{"compound": "α-Hg2MoO4", "space_group": "C2/c", "method": "r2SCAN+rVV10", "heat capacity per unit mass at constant volume and 298 K [kJ/(kg K)]": 0.249}